| formula | space group | system | theory | result |
|---|---|---|---|---|
| layered hexagonal Al₀.₇₅Sc₀.₂₅N with its layers held flat and As on 4.17% of the anion sites | - | zero external stress, random alloy modelled by one Al₃₆Sc₁₂N₄₆As₂ SQS | r2SCAN+rVV10 | ECN(Al) 4.2; mean bond length of aluminum atoms 1.960 Å; ECN(Sc) 4.6; mean bond length of scandium atoms 2.121 Å; ECN(N) 4.3; mean bond length of nitrogen atoms 1.990 Å |
| monoclinic HfO2 | P21/c | Ni on Hf's site, charge -2, 2 unpaired electrons | GGA-PBEsol | nearest-neighbor Ni–O distance 1.95 Å; k_stretch(Ni–O) for the nearest O 5.9 eV/Å²; distance between Ni and its 2nd closest neighboring O atom 2.01 Å; k_stretch(Ni–O) for the 2nd closest O atom to Ni 4.3 eV/Å²; separation between nickel and its 3rd closest neighbouring oxygen atom 2.07 Å; Ni–O stretching force constant for the 3rd nearest O atom 1.1 eV/Å² |